We ran PBEsol ΔSCF on r2SCAN+rVV10 geometries on a surface Ir atom (bonded to 9 Ir, and to F of the adsorbate; level with the adsorbate-free surface's top heavy atom; one of 3 alike) beside the adsorbed product of the step MoF6 → MoF5* + F* on bare Ir(111) (coverage 0.98 per nm²) (remark: its lab check passed, but had no case like this; the product may have lower forms) and found that its BE(Ir 4f7/2) relative to the Fermi edge with single-line experimental calibration is 60.70 eV and its ΔBE(Ir 4f7/2) vs. the substrate peak is -0.11 eV.